| Compound | Symmetry | System | Theory | Result |
|---|---|---|---|---|
| ScBi3Ru2O9 | C2/m | at p = 20 GPa | DFT-r2SCAN | lattice constant a 16.39 Å; lattice constant b 5.583 Å; lattice constant c 3.881 Å; density 9.570 g/cm³; mean distance to the nearest neighbour 2.025 Å; longest distance from Bi to its first shell of neighbours 2.926 Å |
| PbHfSe3 | Amm2 | - | DFT-r2SCAN | lattice constant a 5.208 Å; lattice constant b 7.317 Å; lattice constant c 7.595 Å; density 7.145 g/cm³; mean distance to the nearest neighbour 2.624 Å |